Calculated properties

Compound, Symmetry, Case, Functional, Remark, Result
elemental silicon-I, -, "substitutional Y (Y_Si), charge state -1, Y relaxed off-center", r2SCAN + T-matrix, "not checked against measurements; rough, as an atom is too loosely held to be harmonic", "lowest resonance frequency in phonon scattering from the phase shifts, including broad resonances 1.1 THz"
TiCl4* dissociation to TiCl3* + Cl* on the (110) face of Al-terminated Al3Ti carrying 5.7 C2H5 per nm², -, in-plane cell area 1.4 nm², RPBE//rev-vdW-DF2, "the program warned about an electronic state; the layer rearranges into a higher form than its reference, and a lower one may exist; only an estimate, as no saddle converged; the reactant is unbound in this method, so this means little", Ea from the adsorbed reactant 1.99 eV
LiNbO3-type lithium metatantalate, -, Zn replacing Ta (Zn_Ta), DD-RSH-CAM, this charge state isn't settled, "d_min(Zn–O), q = +1 1.88 Å; off-centre displacement of the Zn atom at charge +1 0.69 Å"
amorphous In-Ga oxide (In:Ga = 1:5), -, "O atom (bonded to 1 In and 2 Ga at 1.82 to 2.12 Å), defect-free, quenched sample 5", r2SCAN with semicore states, such values missed their lab check; a learned potential made the glass, ¹⁷O quadrupole coupling constant (C_Q) 3.54 MHz
SiH2(CH3)2/W(110) adsorption system, -, -, optB88-vdW//rev-vdW-DF2, the same calculation in rev-vdW-DF2 missed its lab check, "adsorption energy E_ads (negative = bound) -2.14 eV; formation energy E_f with respect to gaseous CH4, SiH4 and H2 -1.68 eV"
wet-etch step in which aqueous F⁻ breaks the Al-O bond of the Al2O3 cluster model AlCl2(H2O)-OAl(OH)2(H2O), -, "with 3 extra explicit water molecules and 1 M etchant, route where the new group first attaches to the metal", LC-ωPBE-D3(BJ)/SMD//B3LYP-D4, "this method missed its lab check; includes the metal's uptake of water; the metal may hold too few waters; forms with a further bridge, which can be much lower, were left out", "ΔGRC relative to isolated reactants (T = 25 °C) -20.2 kJ mol⁻¹; relative Gibbs energy of TS1 (Al-F bond forming and H transfer, 25 °C, separated reactants taken as zero) 15.5 kJ mol⁻¹; Gibbs energy with respect to the infinitely separated reactants of the intermediate with the bond intact and a new group other than water coordinated to the metal at 25 °C -52.9 kJ mol⁻¹; relative free energy of TS2 at 25 °C (Al-O cleavage, separated reactants taken as zero) -7.5 kJ mol⁻¹; product-complex free energy at 25 °C, referenced to the free reactants -35.0 kJ mol⁻¹"
wurtzite AlN(0001) slab between two RhAl(110) contacts held at equal potential, -, "8 cation planes thick, CsCl-type RhAl strained to fit the film, abrupt single-domain model, polarized from bottom to top, with one N vacancy in the outermost layer at the top interface, one per 83 Å², neutral cell", RPBE on r2SCAN+rVV10 geometries, not checked against measurements; the electrode is strained by up to 6.4%, "formation energy of a vacancy with respect to N2 at 0 K, without correction 2.58 eV"
heavily doped Ge (Fd-3m) with Zn substituting for 1.56% of the host atoms (6.8×10²⁰ cm⁻³), -, "neutral dopants in a periodic supercell, undoped r2SCAN lattice parameters, without SOC, CBM taken at L", TASK on r2SCAN geometries, not checked against measurements, energy shift upon doping of the lowest component of the split valence band maximum -0.885 eV; SW of the lowest VBM sublevel 8 %; doping-induced shift of the second-lowest sublevel of the split valence band edge 0.219 eV; spectral weight in the next-to-lowest level arising from valence band edge splitting 91 %
titanium diboride, P6/mmm, Fe hopping between interstitial positions, PBEsol on r2SCAN geometries, not checked against measurements, migration barrier within the (001) plane 0.19 eV; Em (3D) 2.06 eV
an Al vacancy near the interface of pseudomorphic Al0.25Ga0.75N on GaN(0001), -, "1.6 Å into the Al0.25Ga0.75N from interface 1, the Ga face, (0001), of GaN against Al0.25Ga0.75N, at a site bonded to 4 N", HSE06, one site in one model; this method missed its lab check, effective Hubbard correlation energy U of the defect at charge -1 0.36 eV; effective Hubbard correlation energy U of the defect at charge -2 0.33 eV
clean Mo(110), -, "C atom (bonded to O and 2 C; one of 2 alike) of intact adsorbed Ru(acac)3, coverage 0.65 × 10¹⁴ cm⁻²", RPBE ΔSCF on r2SCAN+rVV10 geometries, "not checked against measurements; partly dissociated, with a bond stretched by over 18%; at best metastable, as a reacted form is lower; a charge-transfer final state, so the main line may lie higher", XPS chemical shift of C 1s vs. C bonded to 4 H in CH4(g) (adsorbate-free surface work function added) -0.56 eV
clean Ir(111), -, "ordered monolayer of the thiol C11H24OS (R-SH → RS* + ½ H2, R = 11-hydroxyundecyl), Γ = 5.24 molecules nm⁻², 1/cell", BEEF-vdW on rev-vdW-DF2 geometries, not checked against measurements; a thicker slab probably binds a little more strongly, "average reaction energy per adsorbate (uncoated surface and gas as reference, negative = favourable) -1.82 eV"
amorphous indium-zinc oxide (2:1 In:Zn), -, "O atom (of a hydroxyl; neighbours Zn at 2.04 Å (which has 4 O), In at 2.21 Å (6 O), In at 2.27 Å (5 O); H at 0.981 Å; 0.98 Å from the defect) at interstitial H (charge +1; as a hydroxyl; nearest metals Zn at 2.4 Å, Zn at 2.5 Å, In at 2.6 Å, In at 2.7 Å and In at 2.9 Å), spectrum broadened by 1 eV, photon energies calibrated using the experimental ZnO peak", LAK with a full core hole on r2SCAN geometries, not checked against measurements; a learned potential made the glass, cross section at the 1st of 2 maxima in the O K-edge NEXAFS spectrum 1.35 Mb; oxygen K-edge photoabsorption cross section at peak 2 of 2 0.31 Mb
amorphous In-Ga-Zn oxide (In:Ga:Zn = 1:4:1), -, "Ga atom (bonded to 4 O at 1.81 to 1.93 Å), defect-free, quenched sample 5", r2SCAN with semicore states, such values missed their lab check; a learned potential made the glass, ⁷¹Ga quadrupole coupling C_Q (eQV_zz/h) -14.0 MHz
Si_Ru in an amorphous Al2O3 stack between Ru(0001) electrodes, -, "at interface 1 in the electrode's terminating plane, bound to 1 O + 9 Ru, defect density 10.5×10¹³ per cm²", HSE06, one site in one model; run without spin; a hybrid's energy for a metal is a doubtful reference; not checked against measurements, formation energy ΔE_form at μe = electrode Fermi energy (reference phases: Si and HCP Ru) -2.02 eV
amorphous InGaZnO4 (a-InGaZnO4), -, "In atom (neighbours O at 2.06, 2.08, 2.11, 2.18 and 2.18 Å; nearest metal Zn at 3.24 Å; 2.16 Å from the defect) at an O vacancy (charge +2; the missing O was bonded to 2 In and 2 Ga; nearest metals In at 2.2 Å, Ga at 2.3 Å, Ga at 2.4 Å, In at 2.7 Å and Ga at 3.3 Å)", r2SCAN ΔSCF, "not checked against measurements; a learned potential made the glass; without the cell's charged background, about 0.2 eV higher per unit of positive charge", In 3d core-level binding energy shift relative to the In average in the defect-free film 0.37 eV
SiH3SiH2SiH2 adsorbate on the Si termination of NbSi2(10-12) with an existing CH3 adlayer (7.8 CH3 nm⁻²), -, in-plane cell area 1.53 nm², optB88-vdW//rev-vdW-DF2, the same calculation in rev-vdW-DF2 missed its lab check on clean surfaces; the surface itself rearranges; an adsorbed state may be short-lived; may include a further rebuilding of the surface, ΔE_form (ref. SiH4(g) and H2(g)) -0.01 eV; adsorption energy penalty vs. the clean surface (positive = weaker binding) 1.40 eV
amorphous indium-gallium oxide (2:1 In:Ga), -, "In atom (bonded to 5 O at 2.06 to 2.25 Å), quenched structure 8, no defects", LAK on r2SCAN geometries, "such values missed their lab check, which had only other elements; a learned potential made the glass", ¹¹⁵In NMR quadrupolar coupling parameter C_Q 214 MHz
HfO2 on (001)-oriented Ge, -, O atom (bonded to 2 Hf at 1.95 to 2.01 Å with an angle of 166°; 3.6 Å from the defect's centre; 2.5 Å into the amorphous HfO2 from the interface) at a Ge dangling bond (backed by two Ge and one O) with added Cl (charge 0; 0.1 Å into the amorphous HfO2 from the interface) in a stack, r2SCAN ΔSCF on HSE06 geometries, atoms' shifts narrowly missed their lab check; one small model of the interface, O 1s core-level shift relative to the same atom in the defect-free structure -0.41 eV
"solid Mg(C7H19Si2)2(C4H10O) (C7H19Si2 has SMILES C[Si](C)(C)[CH-][Si](C)(C)C, C4H10O has SMILES CCOCC)", -, "crystal type: molecular, space group: C2221, formula units per primitive cell: 2", rev-vdW-DF2, this method missed its lab check on differences between like compounds; this functional's sublimation energies depend on the pseudopotentials, magnitude of the static lattice energy (vibrations neglected) 155.9 kJ mol⁻¹; ΔH_sub(298 K) estimated as ΔE_static − 2RT 150.9 kJ mol⁻¹; negative of the intermolecular lattice energy 158.9 kJ mol⁻¹; energy of the gas-phase optimised molecule relative to the isolated molecule in its crystal conformation -3.0 kJ mol⁻¹
cubic lanthanum sesquioxide, -, "Ag replacing La (Ag_La), at the 24d position, 6 × O at ⟨d⟩ = 2.45 Å", r²SCAN, this charge state isn't settled, "Q_Bader(Ag), q = +3 1.12 e; Q_Bader(Ag), q = 0 1.11 e; Q_Bader(Ag), q = -1 0.84 e; Q_Bader(Ag), q = -2 0.52 e; Q_Bader(Ag), q = -4 -0.48 e"
P(CH3)3 on the (001) face of Al/Cu-terminated η2-CuAl in the b < c < a setting, -, -, rev-vdW-DF2, this method missed its lab check, "adsorption energy E_ads (negative = bound) -1.37 eV; formation energy E_f with respect to gaseous CH4, PH3 and H2 -0.02 eV"
"Ni(CH2CHCH2)2* → Ni(CH2CHCH2)(CH2CHCH)* + H* on δ-Ni2Si(100) (b < a < c), Ni-terminated, 5.7 Cl nm⁻² precoverage", -, in-plane cell area 1.05 nm², rev-vdW-DF2, -, stretched C-H bond length in the TS geometry (bond breaking) 2.42 Å; TS imaginary mode frequency with a frozen slab (absolute value) 311 cm⁻¹; total net Bader charge of the adsorbed species in the TS geometry -0.25 e; zero-point energy correction to the forward activation energy -0.15 eV
a-Al2O3 (7.2 F/nm²), -, "etch step HBr(g) → Br (on 1 Al) + H (on 1 O), with the surface's O-Al and O-Al parted (HBr splitting its H-Br bond, starting over Al and O), simulation cell of 1.11 nm²", rev-vdW-DF2//r2SCAN+rVV10, "not checked against measurements; a lower path may exist; a surface atom is also pulled from its site; one patch of a glass that a learned potential made; the surface is metastable, as it has a lower form", E_act (adsorbed reactants → TS) 0.38 eV; barrier height relative to the separated reactants -0.23 eV; reverse barrier 0.87 eV